First-principles data

the reaction SiFCH3* → CH3* + SiF* on Co/Si-terminated CoSi(100); r2SCAN+rVV10//rev-vdW-DF2 (remark: not checked against measurements; the slab's lower magnetic state isn't used); reaction energy (each species adsorbed separately) 0.21 eV
ZrO2 (polar orthorhombic Pca2₁) doped with Ni on 9.38% of the cation sublattice and charge-balanced by vacancies on 4.69% of O sites, zero stress, single Zr29Ni3O61 SQS, homogeneous polarization switching via the tetragonal phase; HSE06 on r2SCAN+rVV10 geometries (remark: not checked against measurements; probably an upper bound); switching barrier 20.7 meV per formula unit
an adlayer of atomic O on Ni(111), 0.85 nm² cell; optB88-vdW//rev-vdW-DF2 (remark: not checked against measurements); mean formation energy per adsorbate (15.3 per nm², against O2(g)) -1.49 eV; mean formation energy per adsorbate (16.5 per nm², against O2(g)) -1.31 eV
glassy Ga2O3, Ga atom (bonded to 6 O; 3.83 Å from the defect) at an O vacancy (charge +2; the missing O was bonded to 4 Ga; nearest metals Ga at 2.1 Å, Ga at 2.2 Å, Ga at 2.3 Å, Ga at 2.4 Å and Ga at 3.3 Å); r2SCAN meta-GGA (remark: not checked against measurements; a learned potential made the glass; without the cell's charged background, about 0.2 eV higher per unit of positive charge; with the core hole its sign may differ); initial-state Ga 1s binding-energy shift (relative to its element's mean in the defect-free film) 0.57 eV; initial-state Ga 1s binding-energy shift (relative to the same atom without the defect) 0.26 eV
1T-HfS2 (P-3m1), La on Hf's site; r2SCAN+rVV10 with HSE06 band edges (remark: a charge may not be stable; a further charge may be stable; this method missed its lab check); highest stable charge 3 e; lowest stable charge -1 e
amorphous In-Zn-O with In:Zn = 1:1, O atom (bonded to 1 In and 3 Zn; 3.02 Å from the defect) at interstitial H (charge -1; as a hydroxyl; nearest metals Zn at 2.5 Å, Zn at 2.5 Å, Zn at 2.6 Å, In at 2.6 Å and In at 2.6 Å); r2SCAN meta-GGA (remark: not checked against measurements; a learned potential made the glass; metals trap two of the electrons, and in HSE06 such forms are almost never as stable as charge +1; without the cell's charged background, about 0.2 eV higher per unit of positive charge; with the core hole its sign may differ); initial-state O 1s binding-energy shift (relative to its element's mean in the defect-free film) -0.15 eV; initial-state O 1s binding-energy shift (relative to the same atom without the defect) 0.01 eV
Σ5 (210)[001] symmetric tilt coincidence-site-lattice boundary in CsCl-type RuAl with Cl occupying the Ru site, one segregated atom for every 1.19 nm² of boundary; RPBE (remark: not checked against measurements); Rice-Wang change in the work of separation per solute atom (negative if embrittling) (solute left where the cleavage finds it) -2.32 eV
clean Cu(111), tetraisopropoxohafnium adsorbed, 1.48 nm² supercell; transition-state theory on r2SCAN+rVV10; Arrhenius activation energy of molecular desorption (250 °C) 1.96 eV; log10 of the prefactor of molecular desorption in s⁻¹ (250 °C) 19.8; log10 of the rate constant of molecular desorption in s⁻¹ (150 °C) -3.6; log10 of the rate constant of molecular desorption in s⁻¹ (250 °C) 0.9; log10 of the rate constant of molecular desorption in s⁻¹ (350 °C) 3.9; log10 of the rate constant of molecular desorption in s⁻¹ (450 °C) 6.1
low quartz (silicon dioxide), mercury replacing silicon, total magnetization (μB): 0 for q = 0, 1 for q = -1, metastable minimum for q = 0; DD-r2SCAN (remark: a lower electronic state was found; such values missed their lab check); relaxation energy (charge 0, from the geometry of charge -1) 2.31 eV; relaxation energy (charge -1, from the geometry of charge 0) 1.91 eV
a free-standing (001) film of 2 cation layers cut from tetragonal (P42/nmc) ZrO2, indexed on a 3.6 × 3.6 × 5.2 Å cell, bare; HSE06 on r2SCAN+rVV10 geometries (remark: not checked against measurements; the k-mesh can miss a band edge); ionisation energy (mean of both faces) 8.35 eV; electron affinity (mean of both faces) 3.08 eV; computed band gap (counting any surface states) 5.27 eV
[NiCl2(H2O)4] in aqueous solution, octahedral coordination, spin triplet; ωB97M-V/SMD//B3LYP-D4 with 12 explicit outer waters; total intrinsic atomic orbital charge on the outer waters 0.13 e
wurtzite GaN with Y on 33.3% of the cation sites, stress-free, one quasi-random Ga32Y16N48 cell, uniform polarization reversal through the layered hexagonal structure; DFT-LDA; spontaneous polarization (half the charge switched along c) 107.8 μC/cm²
porous OSG (SiCOH) with CH3/Si = 2/3 (Si27C18O45H54 cell), one Cl2 molecule, closest guest–host pair Cl···H at 2.81 Å, in one cell's bottleneck centred 2.44 Å from the nearest atom of the glass without the guest; transition-state theory on r2SCAN+rVV10 (remark: not checked against measurements; the glass is a bond-switching model; may hold only below about 10^4 Pa; for the intact gas, which may also react with the glass; uncertain by an order of magnitude or more; a real film may be far more permeable); log10 of the permeability in mol/(m s Pa) (that cell's, dilute gas, 25 °C) -11.5
transfer of one hydrogen atom from CH3CH(CH3)OH* to the surface, leaving CH3CH(CH2)OH*, on Ru(0001) initially covered with 1.9 EtCp groups/nm², surface cell area 1.59 nm²; rev-vdW-DF2 (remark: this method missed its lab check on clean surfaces' barriers); activation barrier from the adsorbed reactant 0.89 eV
B4V3 (Immm, orthorhombic), (010) single crystal, transport along [100], fully diffuse surface scattering (p = 0); r2SCAN + a Boltzmann size-effect model (remark: not checked against measurements; its bulk resistivity comes from a calculation that missed its lab check); square-wire resistivity at 295 K (5 nm wide) 24.2 μΩ cm; square-wire resistivity at 295 K (10 nm wide) 16.1 μΩ cm; square-wire resistivity at 295 K (20 nm wide) 12.1 μΩ cm
a-InGaZnO4 at a low density of 4.75 g/cm³, Zn atom (bonded to 4 O; 1.94 Å from the defect) at an O vacancy (charge +2; the missing O was bonded to 2 In and 2 Zn; nearest metals Zn at 1.9 Å, Zn at 2.3 Å, In at 2.3 Å, In at 3.0 Å and Zn at 3.3 Å); r2SCAN meta-GGA (remark: such values missed their lab check; a learned potential made the glass; the structure isn't a minimum in HSE06; includes a lasting rearrangement of the glass); quadrupole coupling C_Q of ⁶⁷Zn 22.7 MHz; field-gradient asymmetry η 0.39
the reaction MoO2Cl2* → MoO2Cl* + Cl* on Mo(110) precovered with 10.7 Si per nm², 1.12 nm² cell; RPBE//rev-vdW-DF2 (remark: an adsorbed state may be short-lived); activation barrier from the adsorbed reactant 0.22 eV
amorphous In-Zn oxide (In:Zn = 1:5), O atom (bonded to 1 In and 2 Zn; 2.85 Å from the defect) at an O vacancy holding two H (charge +2; as one H on metal and a hydroxyl; the missing O was bonded to 3 In; nearest metals In at 2.1 Å, In at 2.2 Å, In at 2.9 Å, Zn at 3.5 Å and In at 3.6 Å); LAK on r2SCAN geometries (remark: such values missed their lab check; a learned potential made the glass); quadrupole coupling C_Q of ¹⁷O 4.68 MHz
amorphous In-Zn oxide (In:Zn = 1:3), Zn atom (bonded to 4 O; 2.78 Å from the defect) at an O vacancy holding two H (charge +2; as one H on metal and a hydroxyl; the missing O was bonded to 3 In and 1 Zn; nearest metals Zn at 2.1 Å, In at 2.1 Å, In at 2.2 Å, In at 2.7 Å and Zn at 2.8 Å); HSE06 on r2SCAN geometries (remark: such values missed their lab check; a learned potential made the glass); quadrupole coupling C_Q of ⁶⁷Zn 25.4 MHz
Be–K pair (neutral atoms, isolated), energies in the center-of-mass system, classical scattering by the repulsive branch of the lowest state identified; scalar-relativistic PBE0 (remark: not checked against measurements); momentum-transfer cross section (at 100 eV) 2.00 Å²; momentum-transfer cross section (at 300 eV) 0.918 Å²; momentum-transfer cross section (at 1000 eV) 0.348 Å²; momentum-transfer cross section (at 3000 eV) 0.123 Å²
reaction Co(CH3CH(CH2)CH3)(tmeda)Cl* → Co(tmeda)Cl* + CH3CH(CH2)CH3* on Al/Co-terminated CoAl(110), tmeda: tetramethylethylenediamine; r2SCAN+rVV10//rev-vdW-DF2 (remark: this method puts whole depositions too far uphill; a bond is so stretched that an adsorbate may be little more than its pieces; the energy of spin polarization is rev-vdW-DF2's; the slab's lower magnetic state isn't used); reaction energy (each species adsorbed separately) -0.88 eV
Hf0.5Zr0.5O2 (polar orthorhombic Pca2₁) doped with Ga on 6.25% of the cation sublattice and charge-balanced by vacancies on 1.56% of O sites, (111) film with ε_xx = ε_yy = +2% in the film plane, one Hf15Zr15Ga2O63 SQS supercell, homogeneous reversal via space group Pbcm, O atoms traversing the cation planes; HSE06 on r2SCAN+rVV10 geometries (remark: not checked against measurements); switching barrier 189.2 meV per formula unit
polar o-Hf0.5Zr0.5O2 with 25% of the cations replaced by Ce, fully relaxed, single Hf12Zr12Ce8O64 SQS; r2SCAN+rVV10; mean Bader charge of Ce 2.41 e; mean Bader charge of Hf 2.73 e; mean Bader charge of Zr 2.69 e; mean Bader charge of O -1.32 e
unsupported (100) nanosheet comprising 6 cationic layers of m-Hf0.5Zr0.5O2 (P21/c), Hf and Zr ordered in alternating planes, 2 × (O → 2 F) per face per 27 Å² surface cell; r2SCAN+rVV10 (remark: not checked against measurements); effective coordination number in cation layer 1 (counted from the surface, mean of both faces) 6.8; effective coordination number in cation layer 2 (counted from the surface, mean of both faces) 6.7; effective coordination number in cation layer 3 (counted from the surface, mean of both faces) 6.7